Calculated properties

| Crystal | Space group | System | Method | Remark | Result |
|---|---|---|---|---|---|
| GaIn2LuO6 | R3 | neutral lutetium interstitial (Lu_i), 40-atom cell, from the pure elements | PBE | doubtful | defect formation enthalpy ΔH_f 1.13 eV |
| (11-20)-oriented delafossite CuLaO2 surface | R-3m | 7.7 Å film | HSE06 | - | calculated direct band gap 3.524 eV |
| (11-20)-oriented ordered Cd0.5Zn0.5Te surface | R3m | 4.5 Å film | PBE+D3(BJ) | - | ionisation energy 5.32 eV |
| NiAs-type titanium monosulfide | - | - | PBEsol | - | DOS near E_F (about ±0.2 eV) 0.556 states/eV per atom |
| (100)-oriented ordered PbS0.5Se0.5 surface | P4/nmm | 6.4 Å film | r²SCAN | - | mean distance to the closest neighbouring atom 2.699 angstrom; vertical distance between the film's topmost and bottommost nuclei 4.230 angstrom; shortest interatomic distance 2.507 angstrom |
| (11-20)-oriented CrFeSeTe surface | P3m1 | 5.8 Å film | PBEsol | - | net magnetization 0.68 μ_B/atom |
| TiSiC2 | P3m1 | As substituting for C (next to 1 Si and 3 Ti), under -1.5% of biaxial strain in the (0001) plane (on the ordered crystal's own axes), 1 in 16 | SevenNet-l3i5 (machine-learned potential) | - | substitution energy E_sub 1.44 eV |
| Sb2Te3 | R-3m | neutral Te-on-Sb antisite, 35-atom cell, Sb-rich | PET-OMat-S+D3(BJ) (machine-learned potential) | - | defect formation enthalpy ΔH_f 0.91 eV |